{"compound": "Be4CuIr", "space_group": "F-43m", "method": "r²SCAN", "volume [Å³ per atom]": 9.2}
{"compound": "Mg6GdSr5O12", "space_group": "P21/m", "method": "HSE06", "computed band gap [eV]": 1.08}
{"compound": "Ba2IrTaO6", "space_group": "Fm-3m", "system": "(100) surface", "method": "PBEsol", "surface energy [J/m²]": 1.42}
{"compound": "Ca2PtSi", "space_group": "Cmcm", "method": "r²SCAN", "density [g/cm³]": 5.76, "energy above competing phases [meV/atom]": 66, "cohesive energy [eV/atom]": 4.47, "states at Fermi level [per eV per atom]": 0.23}
{"compound": "Ir5Fe3", "space_group": "Cmmm", "method": "r²SCAN", "bulk modulus [GPa]": 276}
{"compound": "BaCu2VO5", "space_group": "P212121", "method": "HSE06", "computed band gap [eV]": 3.05}
{"compound": "AlMg2Sr2LiN4", "space_group": "P1", "method": "HSE06", "computed band gap [eV]": 2.92}
{"compound": "YLa3Si4O14(001) surface", "space_group": "P1", "method": "r²SCAN", "surface energy [J/m²]": 0.88}
{"compound": "Sn3Te", "space_group": "P4/mmm", "method": "r2SCAN+rVV10", "shear modulus [GPa]": 29, "Young's modulus [GPa]": 74}
{"compound": "ZnCuAgGeO4", "space_group": "I-4", "method": "r2SCAN+rVV10", "net magnetic moment [μB per atom]": 0.00}
{"compound": "Zn4NH4O2F5(10-1) surface", "space_group": "Pm", "method": "r²SCAN", "surface energy [J/m²]": 0.39}
{"compound": "ReScC2", "space_group": "P63/mmc", "method": "r²SCAN", "density [g/cm³]": 9.90, "energy above competing phases [meV/atom]": 1, "cohesive energy [eV/atom]": 7.15, "states at Fermi level [per eV per atom]": 0.05}
{"compound": "La2PN", "space_group": "R-3m", "method": "HSE06", "formation energy [eV per atom]": -1.45}
{"compound": "AlZn24Cd7PTe31", "space_group": "Cm", "method": "HSEsol", "density [g/cm³]": 5.72, "energy above competing phases [meV/atom]": 20}
{"compound": "ordered BaTe0.5Se0.5", "space_group": "R-3m", "method": "the study of doping limits (r2SCAN+rVV10, against HSE06's band edges)", "p-type doping limit above the valence-band top [eV]": -0.32, "n-type doping limit below the conduction-band bottom [eV]": -1.38, "higher doping limit [eV]": -0.32}
{"compound": "Zn7BiO3F13", "space_group": "P21/m", "method": "r2SCAN+rVV10", "shear modulus [GPa]": 39, "Young's modulus [GPa]": 106}